{"formula": "Ti5Al2CN2", "sg": "R-3m", "xc": "r2SCAN+SOC", "remark": "doubtful: it includes the strain energy of another functional's geometry", "formation energy [eV/atom]": -1.24}
{"formula": "Al2 As1 Ba4 Ge2 P1", "sg": "No. 6", "xc": "PBEsol", "formation energy [eV/atom]": -0.71}
{"formula": "S6 Ti1 Zr2", "sg": "No. 163", "xc": "r2SCAN+rVV10", "formation energy [eV/atom]": -1.75}
{"formula": "Ni4 Si4 V1 Zr2", "sg": "No. 44", "xc": "PBEsol", "formation energy [eV/atom]": -0.82}
{"formula": "TaWZr2C4", "sg": "R-3m", "xc": "N12", "formation energy [eV/atom]": -0.64}
{"formula": "Ga2 Zr3", "sg": "No. 127", "xc": "HSE06", "formation energy [eV/atom]": -0.61}
{"formula": "Ag4 Mg1 Sn1", "sg": "No. 216", "xc": "PET-OMat-S (machine-learned potential)", "formation energy [eV/atom]": -0.06}
{"formula": "TiSHCl", "sg": "R3m", "xc": "r2SCAN+D3(BJ)", "formation energy [eV/atom]": -1.30}
{"formula": "Ba1 Pb1 Pt1", "sg": "No. 198", "xc": "r2SCAN", "formation energy [eV/atom]": -0.77}
{"formula": "Mo1 O4 Sn1", "sg": "No. 109", "xc": "r2SCAN", "formation energy [eV/atom]": -1.96}
{"formula": "Cd2 Pb2 S1 Se3", "sg": "No. 156", "xc": "HSE06", "formation energy [eV/atom]": -0.54}
{"formula": "Cd2 Se3 Te2 Zn3", "sg": "No. 160", "xc": "HSE06", "formation energy [eV/atom]": -0.68}